First-principles data

Crystal; Case; Functional; Remark; Result
unpassivated clean GaN(10-10) surface; "reaction N2H4(g) → NH2* + NH2* (dissociative adsorption; NH2 goes to the Ga atom and NH2 to the N atom) at two bonded surface atoms (bare Ga and bare N), surface supercell of 1.32 nm²"; r2SCAN+rVV10; its electronic state is in doubt; "difference in zero-point energy between the transition state and the adsorbed state -0.23 eV; zero-point energy correction to the transition-state energy relative to the separated reactants -0.15 eV"
bare NiO(100); etch step CH3F(g) → CH3 (on 1 Ni) + F (on 1 Ni) (CH3F breaking its C-F bond), 1.38 nm² cell; r2SCAN+rVV10; no Hubbard U; "ZPVE correction to the activation barrier from the adsorbed state -0.17 eV; zero-point energy correction to the transition-state energy, relative to the separated reactants -0.12 eV; ZPE contribution to the adsorption energy of the unreacted adsorbed state 0.05 eV; ZPE correction to the reaction energy (separated reactants → product) -0.05 eV"
clean GaAs(001)-c(4×4)α; "reaction Si2H6(g) → SiH3* + SiH3* (dissociative adsorption; SiH3 goes to the Ga atom and SiH3 to the As atom) at the two atoms of one dimer (bare Ga and bare As), the dimer is the middle one of its block, 1.28 nm² cell"; r2SCAN+rVV10; -; "difference in zero-point energy between the transition state and the adsorbed state -0.01 eV; zero-point energy correction to the transition-state energy relative to the separated reactants 0.02 eV; change in the pre-reaction adsorption energy on including ZPE 0.03 eV; ZPE correction to the reaction energy, separated reactants → product 0.02 eV"
bare Cu2O(111); reaction ZnEt2 → ZnEt* + Et* (dissociative adsorption), simulation cell of area 1.24 nm²; r2SCAN+rVV10; the reference surface relaxed to a lower form; "ZPE(TS) − ZPE(adsorbed reactants) -0.04 eV; zero-point energy correction to the transition-state energy relative to the separated reactants -0.07 eV; ZPE correction to the reaction energy, separated reactants to product -0.03 eV"